| Compound | Symmetry | Case | Method | Remark | Result |
|---|---|---|---|---|---|
| diamond cubic Si | - | pair made of a substitutional bismuth atom and a substitutional indium atom, lowest-energy configuration for each charge state | HSE06 | - | relaxation volume (charge 0) 25.8 Å³; slope of the formation energy with tensile biaxial strain in the (001) plane (charge 0) -199 meV/%; slope of the formation energy with tensile strain under uniaxial stress along [110] (charge 0, minimum over orientations) -99 meV/%; slope of the formation energy with tensile strain under uniaxial stress along [110] (charge 0, maximum over orientations) -87 meV/% |
| wurtzite GaN | P63mc | Li on Ga's site next to Zn on Ga's site, in its lowest form at each charge | HSE06 | not checked against measurements | relaxation volume (charge -1, Fermi level at the valence band top) 5.0 Å³; relaxation volume (charge -1, Fermi level at the conduction band bottom) -1.1 Å³; slope of the formation energy with tensile biaxial strain in the (001) plane (charge -1, Fermi level at the valence band top) -97 meV/%; slope of the formation energy with tensile strain under uniaxial stress along [100] (charge -1, Fermi level at the valence band top, minimum over orientations) -52 meV/%; slope of the formation energy with tensile strain under uniaxial stress along [100] (charge -1, Fermi level at the valence band top, maximum over orientations) -23 meV/% |
| w-AlN | - | pair made of a magnesium-for-aluminum substitution and a zirconium-for-aluminum substitution, lowest-energy configuration for each charge state | HSE06 | not checked against measurements | relaxation volume (charge 0) 12.5 Å³; slope of the formation energy with tensile biaxial strain in the (001) plane (charge 0) -348 meV/%; slope of the formation energy with tensile strain under uniaxial stress along [100] (charge 0, minimum over orientations) -132 meV/%; slope of the formation energy with tensile strain under uniaxial stress along [100] (charge 0, maximum over orientations) -119 meV/% |
| 4H-SiC | P63mc | Be on Si's site next to vanadium (V, which isn't a vacancy) on Si's site, in its lowest form at each charge | r2SCAN | not checked against measurements | relaxation volume (charge -2, Fermi level at the valence band top) 2.9 Å³; relaxation volume (charge -2, Fermi level at the conduction band bottom) 2.2 Å³; slope of the formation energy with tensile biaxial strain in the (001) plane (charge -2, Fermi level at the valence band top) -70 meV/%; slope of the formation energy with tensile strain under uniaxial stress along [100] (charge -2, Fermi level at the valence band top, minimum over orientations) -33 meV/%; slope of the formation energy with tensile strain under uniaxial stress along [100] (charge -2, Fermi level at the valence band top, maximum over orientations) -26 meV/% |
| β-Ga2O3 | C2/m | Cl on O's site next to Fe on Ga's site, in its lowest form at each charge | HSE06 | not checked against measurements | relaxation volume (charge 0) 13.7 Å³ |
| V₂AlC | P6₃/mmc | interstitial boron atom, energetically preferred site, B with 3 Al and 3 V neighbors | r2SCAN | rough, from a coarse k-mesh | relaxation volume 2.8 Å³ |
| rock-salt MgO | - | pair made of a scandium-for-magnesium substitution and a scandium-for-magnesium substitution, lowest-energy configuration for each charge state | r2SCAN | the pair may not be bound; not checked against measurements | relaxation volume (charge +2, Fermi level at the valence band top) 10.9 Å³; relaxation volume (charge +2, Fermi level at the conduction band bottom) 30.5 Å³; slope of the formation energy with tensile biaxial strain in the (001) plane (charge +2, Fermi level at the valence band top, minimum over orientations) -159 meV/%; slope of the formation energy with tensile biaxial strain in the (001) plane (charge +2, Fermi level at the valence band top, maximum over orientations) -157 meV/%; slope of the formation energy with tensile strain under uniaxial stress along [110] (charge +2, Fermi level at the valence band top, minimum over orientations) -79 meV/%; slope of the formation energy with tensile strain under uniaxial stress along [110] (charge +2, Fermi level at the valence band top, maximum over orientations) -73 meV/% |
| cubic diamond (C) | - | pair made of a substitutional boron atom and a substitutional tin atom, lowest-energy configuration for each charge state | r2SCAN | - | relaxation volume (charge +1, Fermi level at the valence band top) 17.1 Å³; relaxation volume (charge +1, Fermi level at the conduction band bottom) 17.9 Å³; slope of the formation energy with tensile biaxial strain in the (001) plane (charge +1, Fermi level at the valence band top) -860 meV/%; slope of the formation energy with tensile strain under uniaxial stress along [110] (charge +1, Fermi level at the valence band top, minimum over orientations) -493 meV/%; slope of the formation energy with tensile strain under uniaxial stress along [110] (charge +1, Fermi level at the valence band top, maximum over orientations) -356 meV/% |
| BN | F-43m | S on N's site next to Si on B's site, in its lowest form at each charge | DD-r²SCAN | the pair may not be bound; not checked against measurements | relaxation volume (charge +2, Fermi level at the valence band top) 16.6 Å³; relaxation volume (charge +2, Fermi level at the conduction band bottom) 17.9 Å³; slope of the formation energy with tensile biaxial strain in the (001) plane (charge +2, Fermi level at the valence band top) -669 meV/%; slope of the formation energy with tensile strain under uniaxial stress along [110] (charge +2, Fermi level at the valence band top, minimum over orientations) -353 meV/%; slope of the formation energy with tensile strain under uniaxial stress along [110] (charge +2, Fermi level at the valence band top, maximum over orientations) -322 meV/% |
| zinc-blende ZnS | F-43m | Ti on Zn's site, in its lowest form at each charge | r2SCAN | not checked against measurements | relaxation volume (charge 0) 7.4 Å³; slope of the formation energy with tensile biaxial strain in the (001) plane (charge 0) -29 meV/%; slope of the formation energy with tensile strain under uniaxial stress along [110] (charge 0) -15 meV/% |
| Ge-I | - | pair made of a substitutional gallium atom and a substitutional antimony atom, lowest-energy configuration for each charge state | r2SCAN | - | relaxation volume (charge 0) 11.9 Å³; slope of the formation energy with tensile biaxial strain in the (001) plane (charge 0) -69 meV/%; slope of the formation energy with tensile strain under uniaxial stress along [110] (charge 0, minimum over orientations) -35 meV/%; slope of the formation energy with tensile strain under uniaxial stress along [110] (charge 0, maximum over orientations) -33 meV/% |
| m-HfO₂ | - | pair made of an aluminum-for-hafnium substitution and an interstitial copper atom, lowest-energy configuration for each charge state | DD-r²SCAN | not checked against measurements | relaxation volume (charge +2, Fermi level at the valence band top) 0.4 Å³; relaxation volume (charge +2, Fermi level at the conduction band bottom) 2.9 Å³; slope of the formation energy with tensile biaxial strain in the (001) plane (charge +2, Fermi level at the valence band top) 55 meV/%; slope of the formation energy with tensile strain under uniaxial stress along [100] (charge +2, Fermi level at the valence band top) 20 meV/% |